First-principles data

ZrOTe [P4/nmm], two-dimensional (2D) nanosheet, 1 layer; mTASK; electron band mass: 1.12 m_e
Cu$_{3}$AgSb$_{4}$S$_{8}$ [Pm]; r²SCAN; electron band mass: 0.38 m_e
RbLi2AsCl6 [R-3]; DFT-LDA; electron band mass: 1.05 m_e
ordered CsK$_{0.5}$Rb$_{0.5}$TeSe$_{2}$ [Cm]; optPBE-vdW; electron band mass: 0.62 m_e
SnS$_{2}$ [R$\bar{3}$m], two-dimensional (2D) nanosheet, 3 layers; r2SCAN+rVV10; electron band mass: 0.40 m_e
ordered Al$_{0.25}$Ga$_{0.75}$Te$_{0.25}$Se$_{0.25}$S$_{0.5}$ [Cm]; r2SCAN+D3(BJ); electron band mass: 0.38 m_e
CaCdI$_{4}$ [C2/m], two-dimensional (2D) nanosheet, 2 layers; r2SCAN+D3(BJ)+SOC; electron band mass: 0.46 m_e
MgCd2Zn2Se5 [R3m]; r2SCAN+D3(BJ)-ATM; electron band mass: 0.13 m_e
ZrPbO4 [I41/a]; GGA-PBEsol; electron band mass: 0.36 m_e
HfZr2S3Se3 [Cm], sheet, 2 layers; r2SCAN+D3(BJ) (remark: doubtful); electron band mass: 0.47 m_e
Zn5CdS5Se [P2]; GGA-PBEsol; electron band mass: 0.15 m_e
K$_{2}$SBrCl$_{5}$ [I4mm]; WC; electron band mass: 0.45 m_e